Calculated properties

| Compound | Symmetry | Case | Functional | Result |
|---|---|---|---|---|
| ordered Mg0.5Zn0.5O | Cm | neutral interstitial zinc (Zn(i)), 36-atom cell, from the pure elements | r2SCAN | formation energy 4.56 eV |
| TaMoCo6 | P4/mmm | - | r2SCAN | density of states within about 0.4 eV of the Fermi level 0.787 states/eV per atom |